Task: estimate the r2SCAN ΔSCF result for an In atom (with a share of the trapped electrons; neighbours O at 2.09, 2.13 and 2.17 Å; nearest metal Ga at 2.73 Å; 1.41 Å from the defect) at an O vacancy (charge 0; the missing O was bonded to 2 In and 1 Ga; nearest metals In at 1.4 Å, Ga at 1.7 Å, In at 2.2 Å, Ga at 3.7 Å and Ga at 3.7 Å) in amorphous InGaZnO4 (remark: not checked against measurements; a learned potential made the glass).
Answer: In 3d core-level binding energy shift relative to the In average in the defect-free film -0.21 eV

Task: estimate the ωB97M-V//ωB97X-D3(BJ) result for the gas-phase dissociative ionization e⁻ + ZnEt(NH2) → ZnEt + NH2⁺ + 2 e⁻ (remark: not checked against measurements).
Answer: reaction threshold energy from thermochemistry at 0 K 14.70 eV

Q: What does HSE06 give for Pd on Hf's site in monoclinic HfO2 [P21/c] (net spin 0 μB at charge -2 and 1 μB at charge -3) (remark: such energies were too low in their lab check)?
A: The optical ionization energy (vertical) for electron detrapping from charge -3 is 2.65 eV.

Q: What does harmonic transition-state theory on RPBE//rev-vdW-DF2 give for the reaction Ti(N(CH3)2)3(Cp)* → Ti(N(CH3)2)2(Cp)* + N(CH3)2* on Si-terminated C54-TiSi2(111) (remark: the reactant is unbound in this method, so this means little)?
A: The log10 of the rate constant of the forward reaction in s⁻¹ at 200 °C is 6.1, the log10 of the rate constant of the forward reaction in s⁻¹ at 300 °C is 7.3 and the log10 of the rate constant of the forward reaction in s⁻¹ at 400 °C is 8.1.

Task: estimate the PBEsol result for H_i at the Σ5 (310)[001] STGB of CsCl-type RhAl (one segregated atom for every 0.84 nm² of boundary) (remark: not checked against measurements).
Answer: change in Griffith work of interfacial separation per solute atom (Rice-Wang, negative if embrittling), solute kept at the site where cleavage finds it -0.22 eV

Q: What does r2SCAN+rVV10 on r2SCAN geometries give for the recoil ejection of Ge from the surface of clean Si0.5Ge0.5(100)-p(2×2) surface with buckled dimers (kick along the outward normal to the Ge atom, which has 1 Ge-Ge and 2 Ge-Si bonds to the surface and lies 0.01 Å below the highest atom, 1.22 nm² cell at 0 K) (remark: not checked against measurements)?
A: The ΔE for removal of neutral Ge to infinity (all atoms frozen) is 5.79 eV.

Task: estimate the PBEsol (partly with r2SCAN force constants) + T-matrix and Boltzmann transport result for magnesium at the carbon position in 4H-SiC [P63mc] (4H crystal with 1E20 cm-3 defects of charge +4, Mg shifted off the k-type C site as in a vacancy-interstitial complex, carrier-phonon scattering omitted, orientation-averaged) (remark: the same calculation in r2SCAN missed its lab check on dopants that give free carriers; the defect's scattering is probably a little low; from a small supercell, whose images affect the defect strongly; rough, as an atom is too loosely held to be harmonic).
Answer: decrease in the lattice contribution to the thermal conductivity at 300 K 69 % and defect contribution to the thermal resistivity at 300 K 5.1 m K/kW

Task: estimate the B3LYP-D4/C-PCM with no outer waters result for Bi(NH3)(H2O)7³⁺ (aq) (dodecahedral ligand environment, total spin 0).
Answer: highest harmonic vibrational frequency 3830 cm⁻¹

Task: estimate the HISS result for oxygen vacancy in amorphous indium–gallium–zinc oxide (In:Ga:Zn atomic ratio 1:3:6) (154-atom supercell, sample 5, E_F at the CBM, referenced to ½O2) (remark: a learned potential made the glass; not checked against measurements).
Answer: combined formation (lowest) and long-range migration energy, E_f + E_b, in the +2 charge state 5.16 eV

Task: estimate the B2GP-PLYP-D3(BJ)//ωB97X-D3(BJ) result for the gas-phase dissociative ionization e⁻ + InCl2(OtBu) → InCl2⁺ + OtBu + 2 e⁻ (remark: not checked against measurements).
Answer: reaction threshold energy from thermochemistry at 0 K 11.24 eV

Q: What does r2SCAN+rVV10 give for ZrCl4 on hydroxylated rutile SnO2 (110) with 4.7 on-top OH and 4.7 bridging OH groups per nm² (molecular adsorption, coverage 0.78 nm⁻²)?
A: The surface deformation energy is 1.62 eV, the distortion energy of the adsorbate, E_dist,ads is 1.67 eV, the interaction term of the adsorption energy, with adsorbate and surface in their deformed geometries is -5.14 eV, the nonlocal dispersion contribution to the adsorption energy is -0.45 eV, the zero-point vibrational energy difference upon adsorption is 0.03 eV and the highest harmonic wavenumber of the adsorbate is 374 cm⁻¹.

Q: What does PBEsol ΔSCF on r2SCAN+rVV10 geometries give for a Si atom (bonded to 4 Cl, and to N of the surface) of intact adsorbed SiCl4 on β-Si3N4(0001) with 6.0 NH2 and 6.0 NH per nm² (coverage 0.67 per nm²) (remark: not checked against measurements)?
A: The Si 2p3/2 CLS relative to Si coordinated to 4 Cl in an isolated SiCl4 molecule is -2.89 eV.

Q: What does ωB97M-V//ωB97X-D3(BJ) give for gaseous FeI3 (name: iron triiodide) (remark: not checked against measurements)?
A: The IE_v is 9.17 eV.

Q: What does HSE06 (partly with r2SCAN force constants) + T-matrix and Boltzmann transport give for a substitutional palladium impurity in cubic C [Fd-3m] (charge state +2, free-carrier scattering neglected) (remark: the same calculation in r2SCAN missed its lab check on dopants that give free carriers; rough, as it's largely extrapolated to long waves; from a small supercell, whose images affect the defect strongly)?
A: The phonon heat conductivity for 1 × 10²¹ defects per cubic centimeter at 300 K is 138 W m-1 K-1.

Task: estimate the B2GP-PLYP-D3(BJ)//ωB97X-D3(BJ) result for gaseous IrI4⁺ (singlet, cation of: iridium tetraiodide).
Answer: E_el(S = 1) − E_el(S = 0) 0.54 eV

Q: What does ωB97M-V//ωB97X-D3(BJ) give for the gas-phase dissociative ionization e⁻ + Ge(OMe) → Ge⁺ + OCH3 + 2 e⁻ (remark: not checked against measurements)?
A: The reaction threshold energy from thermochemistry at 0 K is 11.28 eV.

Q: What does ωB97M-V//ωB97X-D3(BJ) give for the gas-phase dissociative ionization e⁻ + tBuCHO → (CH3)3CCO⁺ + H + 2 e⁻ (parent molecule: 2,2-dimethylpropanal)?
A: The reaction threshold energy from thermochemistry at 0 K is 10.17 eV.

Q: What does r2SCAN give for fcc Cu asymmetric Σ75 grain boundary (3 -4 0)/(2 -11 10) (52.2°) with interstitial F (rank 1 among 62 sites, lowest MLIP energy first, solute density 1.04 nm⁻²)?
A: The closest F-Cu approach is 2.06 Å, the q_Bader(F solute) is -0.77 e and the Voronoi volume of the fluorine solute atom is 11.9 Å3.

Q: What does harmonic transition-state theory on RPBE//rev-vdW-DF2 give for the reaction CH3N(CH3)CH2C(CH3)O* → CH3CCH2N(CH3)CH3* + O* on Al/Ni-terminated NiAl(110) (remark: the reactant is unbound in this method, so this means little)?
A: The log10 of the rate constant of the forward reaction in s⁻¹ at 200 °C is 8.0, the log10 of the rate constant of the forward reaction in s⁻¹ at 300 °C is 9.0 and the log10 of the rate constant of the forward reaction in s⁻¹ at 400 °C is 9.7.

Task: estimate the harmonic transition-state theory on optB88-vdW//rev-vdW-DF2 result for the reaction HF* → F* + H* on Al-terminated θ-CuAl2(001) precovered with 10.9 F per nm² (periodic surface cell of 1.46 square nanometres) (remark: the same calculation in rev-vdW-DF2 missed its lab check on clean surfaces' barriers; the surface itself rearranges; the layer has a lower arrangement that the search missed; the barrier may be too high, as the path starts above the reactants' lowest state; counts from the reactant's rearranged layer; the top may be too high, as its layer is in a higher form than the reactant's; the search may have missed a lower arrangement of the layer; may include a further rebuilding of the surface; the saddle is mainly another motion than the bond's breaking).
Answer: log10 k_b (s⁻¹ per site, unit coverages) at 300 °C -10.4

Task: estimate the transition-state theory with Eckart tunneling on PW6B95-D3(BJ)//ωB97X-D3(BJ) result for the gas-phase ligand exchange TiCl4 + Al(CH3)3 → Ti(CH3)Cl3 + Al(CH3)2Cl (remark: not checked against measurements; overstated, as the saddle lies below the reactants).
Answer: log₁₀ of the rate coefficient in cm³ molecule⁻¹ s⁻¹ at 100 °C in the high-pressure limit -12.2, log₁₀ of the rate coefficient in cm³ molecule⁻¹ s⁻¹ at 200 °C in the high-pressure limit -12.6, log₁₀ of the rate coefficient in cm³ molecule⁻¹ s⁻¹ at 300 °C in the high-pressure limit -12.9 and log₁₀ of the rate coefficient in cm³ molecule⁻¹ s⁻¹ at 400 °C in the high-pressure limit -13.0

Task: estimate the RPBE//rev-vdW-DF2 result for atomic C on Mo(110) (remark: the same calculation in rev-vdW-DF2 missed its lab check).
Answer: E_f (vs. CH4(g), H2(g)) 1.28 eV

Task: estimate the a collision-limit estimate on PBE0-D3(BJ) result for the gas-phase reaction BiH2(iPr) → BiH2 + iPr (remark: not checked against measurements).
Answer: upper bound on log10(k∞/s⁻¹) at 200 °C -0.1, upper bound on log10(k∞/s⁻¹) at 300 °C 3.2 and upper bound on log10(k∞/s⁻¹) at 400 °C 5.4

Task: estimate the RPBE//r2SCAN+rVV10 result for the removal of one surface atom as RuF4(g) on Ru(0001) slab, initially bare, with F surface coverage of 11.9 atoms per square nanometre (in-plane supercell area: 0.76 nm2) (remark: not checked against measurements; an upper bound).
Answer: E_rem, lowest value among the sites found, any ligands sourced from the surface 2.80 eV

Q: What does harmonic transition-state theory on rev-vdW-DF2 give for the reaction Mo(N(CH3)2)4* → Mo(CH3NCH2)(N(CH3)2)3* + H* on Mo/N-terminated β-Mo2N(001) (remark: this method missed its lab check on barriers)?
A: The log10 of the rate constant of the forward reaction in s⁻¹ at 200 °C is 7.4, the log10 of the rate constant of the forward reaction in s⁻¹ at 300 °C is 8.3, the log10 of the rate constant of the forward reaction in s⁻¹ at 400 °C is 9.0, the log10 k_b (s⁻¹ per site, unit coverages) at 300 °C is 1.4 and the log10 of the probability of reaction per surface impingement from the gas at 300 °C is 0.0.

Q: What does rev-vdW-DF2//r2SCAN+rVV10 give for the ligand transfer F* + Zn(CH3)2 → CH3* + ZnF(CH3), which hands CH3 to a top Al atom (originally bonded to 6 F) on α-AlF3(01-12) at its sixfold site (1.92 nm² cell) (remark: not checked against measurements)?
A: The adsorption energy before reaction (negative if bound) is -0.86 eV, the energy of reaction between the separated reactants and the separated products is 0.88 eV, the reaction energy to the adsorbed products, referenced to the separated reactants, excluding desorption is 0.83 eV and the product desorption energy is 0.05 eV.

Q: What does transition-state theory on PBE0-D3(BJ) give for the gas-phase reaction SiH3Cl + HF → SiH3F + HCl (remark: not checked against measurements; the barrier from the reactants' complex may be much higher)?
A: The log10 of the effective first-order rate constant in s⁻¹ for 100 Pa of coreactant at 200 °C is -7.5, the log10 of the effective first-order rate constant in s⁻¹ for 100 Pa of coreactant at 300 °C is -5.5 and the log10 of the effective first-order rate constant in s⁻¹ for 100 Pa of coreactant at 400 °C is -4.1.

Q: What does r2SCAN+rVV10 give for the reaction [C5H7O2]* + MoCl5 → Cl* + [C5H7O2]MoCl4* at a full inhibitor layer of acetylacetone (enol) (bound by Hacac + OH* → C5H7O2* + H2O; 3.1 per nm²), less one molecule per cell, on amorphous Ta2O5 with 4.7 OH per 100 Å² of surface (1.27 nm² periodic slab model) (remark: one patch of a glass that a learned potential made; the slab has a lower form)?
A: The d(Mo–O) of the reacting pair at the TS is 2.11 Å, the d(Cl–Ta) of the reacting pair at the TS is 2.61 Å, the d(Mo–Cl) of the reacting pair at the TS is 2.44 Å and the d(O–Ta) of the reacting pair at the TS is 2.73 Å.

Q: What does r2SCAN+rVV10 give for the band of the antisymmetric N-H stretch of hydrogen-bonded NH2 bonded to Al (one mode per cell) at the reacting site after the step N-H* + Hf(NMe2)4 → N-Hf(NMe2)3* + HNMe2 on AlN(10-10), with one NH2 on each top Al and one H on each top N (0.9 nm² cell) (remark: noisy force constants; the product may have lower forms)?
A: The harm. freq. is 3544 cm⁻¹ and the harmonic wavenumber with deuterium substituted for hydrogen is 2604 cm⁻¹.

Task: estimate the r2SCAN+rVV10//rev-vdW-DF2 result for the elementary step CH2NCH* + * → CH2N* + CH* on tetragonal WSi2(112) with Si termination (remark: the same calculation in rev-vdW-DF2 missed its lab check; the barrier may be too low, as DFT didn't follow the whole path).
Answer: activation energy from the adsorbed reactant 1.48 eV

Q: What does r2SCAN-D4//ωB97X-D3(BJ) give for the gas-phase dissociative ionization e⁻ + WO2F → WO2⁺ + F + 2 e⁻ (remark: not checked against measurements)?
A: The reaction threshold energy from thermochemistry at 0 K is 15.06 eV.

Q: What does HSE06 ΔSCF give for an O atom (bonded to 2 Ga at 1.84 to 1.88 Å and 1 In at 2.07 Å; 4.5 Å from the defect's centre; 4.3 Å into the amorphous InGaZnO4 from the interface) at an O vacancy (charge +2; 6.5 Å into the amorphous InGaZnO4 from the interface) in a stack of amorphous InGaZnO4 with an amorphous HfO2 overlayer (remark: atoms' shifts narrowly missed their lab check; one small model of the interface)?
A: The O 1s core-level shift (CLS) referenced to the same atom in the defect-free cell is 0.52 eV.